First-principles data

D022 VAl₃, +1% biaxial strain parallel to (110) by LDA -> computed bandgap 0.00 eV
SnGeO2 (Pc), -0.5% biaxial strain in the (010) plane by r2SCAN+rVV10 -> computed bandgap 2.02 eV
ruthenium nickel silicide Ru₅NiSi₆ (C2/m), uniaxial strain ∥ [010]: +2% by PBEsol -> computed bandgap 0.00 eV
Sr-Ga-Bi compound Sr₂Ga₂Bi (Cmmm), +3% biaxial strain parallel to (001) by HSEsol+SOC -> computed bandgap 0.00 eV